First-principles data

Within r2SCAN meta-GGA, Sr₂Zn₃As₂O₂ [I4/mmm] is found to have a net magnetic moment μ of 0.0 μB per atom.

Within r2SCAN+rVV10, Tb₃OsCl₃ [P2₁/m] (remark: 4f moments left out) is found to have a net magnetic moment μ of 0.0 μB per atom.

Within r2SCAN meta-GGA, YNiGe3 [Cmmm] is found to have a net magnetic moment μ of 0.0 μB per atom.

Within r2SCAN meta-GGA, Mg₂NiIn₈ [P4/mmm] is found to have a net magnetic moment μ of 0.0 μB per atom.

Within r2SCAN meta-GGA, zincblende AlP is found to have a net magnetic moment μ of 0.0 μB per atom.

AlSiCN [Pmn21] was studied in r2SCAN meta-GGA, where its net magnetic moment μ equals 0.0 μB per atom.

Within r2SCAN meta-GGA, TmIr2P2 [P4/nmm] (remark: 4f moments left out) is found to have a net magnetic moment μ of 0.0 μB per atom.

Within r2SCAN meta-GGA, Li₄SrPt [Pmma] is found to have a net magnetic moment μ of 0.0 μB per atom.

CoP₂O₆ [C2/c] was studied in r2SCAN+U (remark: the magnetic order is undecided), where its net magnetic moment μ equals 0.2 μB per atom.

Within r2SCAN+rVV10, Ta₂O₅ [C2] is found to have a net magnetic moment μ of 0.0 μB per atom.

Within r2SCAN meta-GGA, AlSiAs [R3m] is found to have a net magnetic moment μ of 0.0 μB per atom.

Sr2CuGa [R3m] was studied in optB86b-vdW, where its net magnetic moment μ equals 0.0 μB per atom.

Ca(N₃)₂ [Fddd] was studied in r2SCANh, where its net magnetic moment μ equals 0.0 μB per atom.

Within r2SCAN+rVV10, GaTa₄Te₄Se₄ [F4̄3m] (remark: the magnetic order is undecided) is found to have a net magnetic moment μ of 0.1 μB per atom.

FeCo3Ni3 [R3] was studied in r2SCAN meta-GGA, where its net magnetic moment μ equals 1.5 μB per atom.

ZnV₃O₇ [Pnma] was studied in r2SCAN+U, where its net magnetic moment μ equals 0.3 μB per atom.